Relaxed structures from a DFT study of a free-standing (100) film of 4 cation layers cut from antipolar orthorhombic (Pbca) Hf0.5Zr0.5O2; indexed on a 10.0 × 5.2 × 5.1 Å cell, Hf and Zr in alternate planes, bare

They can include metastable forms, forms that only their symmetry keeps from distorting, and reference structures, such as a clean host or a free molecule. Many lattices were held, and may come from another functional. Learned potentials proposed many of the starting structures, and made any amorphous part.

A film (4 Hf, 16 O and 4 Zr atoms), relaxed in r2SCAN+rVV10:
24
Lattice="5.0634 0 0 0 5.2385 0 0 0 23.9" pbc="T T F"
O 0.158 4.463 6.984
O 2.709 1.635 7.19
Zr 3.973 3.162 7.836
Hf 1.407 0.418 8.093
O 0.158 1.89 8.672
O 2.513 4.076 8.957
O 5.04 4.342 9.587
O 2.293 1.255 9.905
Hf 1.067 2.835 10.449
Zr 3.587 5.209 10.781
O 4.854 1.539 11.314
O 2.522 3.624 11.686
O 0.024 3.953 12.214
O 2.754 0.799 12.586
Zr 4.021 2.369 13.119
Hf 1.478 4.743 13.451
O 0.251 1.083 13.995
O 2.567 3.235 14.313
O 0.031 3.501 14.943
O 2.386 0.449 15.228
Hf 1.138 1.921 15.807
Zr 3.636 4.417 16.066
O 4.9 0.704 16.711
O 2.387 3.114 16.916
